First-principles data

ordered Ba$_{0.5}$Ca$_{1.5}$Ag (space group C2/m, #12) / r2SCAN / resistivity times mean free path along worst axis 34.2 ×10⁻¹⁶ Ω m²
Cr$_5$B$_2$As (space group I4/mcm, #140) / r2SCAN / resistivity times mean free path along worst axis 33.4 ×10⁻¹⁶ Ω m²
MgNi5Ga4 (space group P4/mmm) / r2SCAN / resistivity times mean free path along worst axis 11.4 ×10⁻¹⁶ Ω m²
La$_2$Ir$_3$Ge$_5$ (space group Ibam, #72) / r2SCAN / resistivity times mean free path along worst axis 36.3 ×10⁻¹⁶ Ω m²
La$_2$Ni$_5$C$_3$ (space group P4/mbm, #127) / r2SCAN / resistivity times mean free path along worst axis 79.0 ×10⁻¹⁶ Ω m²
MgCo6AsP3 (space group Amm2) / r2SCAN / resistivity times mean free path along worst axis 36.6 ×10⁻¹⁶ Ω m² / spin polarisation of current 53 %
CaY2Ag (space group P4mm) / r2SCAN / resistivity times mean free path along worst axis 93.5 ×10⁻¹⁶ Ω m² / spin polarisation of current -8 %
Ag$_{12}$Zn$_3$In (space group P4/mmm, #123) / r2SCAN / resistivity times mean free path along worst axis 12.0 ×10⁻¹⁶ Ω m²
Y2Pt9In (space group P4/mmm) / r2SCAN / resistivity times mean free path along worst axis 15.3 ×10⁻¹⁶ Ω m²
CaNi$_2$O$_4$ (space group Pnma, #62) / r²SCAN+U / resistivity times mean free path along worst axis 115 ×10⁻¹⁶ Ω m² / spin polarisation of current 100 %
Y$_5$Pd$_2$Te$_2$ (space group Cmce, #64) / r²SCAN+rVV10 / resistivity times mean free path along worst axis 44.8 ×10⁻¹⁶ Ω m²
Co$_4$Si (space group I4/m, #87) / r2SCAN / resistivity times mean free path along worst axis 8.97 ×10⁻¹⁶ Ω m² / spin polarisation of current 71 %
ordered ZnIn$_{1.5}$Ga$_{3.5}$ (space group P2/m, #10) / r2SCAN / resistivity times mean free path along worst axis 13.2 ×10⁻¹⁶ Ω m²
Hf$_6$BSb$_2$ (space group P$\bar{6}$2m, #189) / r2SCAN / resistivity times mean free path along worst axis 143 ×10⁻¹⁶ Ω m²
Ba$_3$Mg$_8$Zn$_3$ (space group Immm, #71) / r2SCAN / resistivity times mean free path along worst axis 25.8 ×10⁻¹⁶ Ω m²
Ti$_2$MoTc$_3$ (space group P4/mmm, #123) / r2SCAN / resistivity times mean free path along worst axis 10.9 ×10⁻¹⁶ Ω m²